## wurtzite AlN (P63mc), Mg on Al's site next to Si on Al's site, charge +1, spin 1/2, about C1 symmetry, nucleus: Al with 4 N at 1.86 to 1.91 Å, 1.91 Å from the atom with the most spin
HSE results
²⁷Al CQ: 5.68 MHz
nuclear quadrupole coupling asymmetry η: 0.50
Voronoi spin population of the atom: -0.004 electrons
PAW-sphere s spin population of the atom: -0.003 electrons
p-orbital spin population in the atom's PAW sphere: -0.005 electrons
d-projected spin magnetization within the atom's PAW sphere: 0.004 electrons

## sapphire (Al2O3), Hf replacing Al neighboring Ca replacing Al (HfAl–CaAl), charge +2, spin 1, about C1 symmetry, nucleus: Al with 6 O at 1.79 to 2.16 Å, 5.86 Å from the atom with the most spin
r²SCAN on HSE06 geometries results
²⁷Al CQ: -6.95 MHz
Voronoi spin population of the atom: -0.005 electrons